First-principles data

The band of the C-C stretch of CH bonded to two C and Hf (mixed with the bend of CH bonded to two C and Hf; C-C stretch of CH3 bonded to C; the highest in wavenumber of 3 such; one mode per cell) at the reacting site after the step N-H* + Hf(MeCp)2Me(OMe) → N-Hf(MeCp)2(OMe)* + CH4 on β-Si3N4(0001) with 6.0 NH2 and 6.0 NH per nm² (1.5 nm² cell) was studied in r2SCAN+rVV10 (remark: such values missed their lab check in r2SCAN+rVV10; the product may have lower forms), where its vibrational frequency in the harmonic approximation equals 1524 cm⁻¹ and its harmonic frequency of the deuterated isotopologue (D replacing H) equals 1483 cm⁻¹.
The band of the O-H stretch of weakly hydrogen-bonded OH bonded to Si (the higher in wavenumber of 2 such; 3 modes per cell) at the reacting site before the step O-H* + SiPh(OMe)3 → O-SiPh(OMe)2* + MeOH on hydroxylated α-cristobalite SiO$_2$(101) (single silanols, 4.9 OH/nm²) (1.6 nm² cell) was studied in rev-vdW-DF2 (remark: such values missed their lab check in r2SCAN+rVV10), where its harmonic vibrational frequency (intensity-weighted average) equals 3622 cm⁻¹.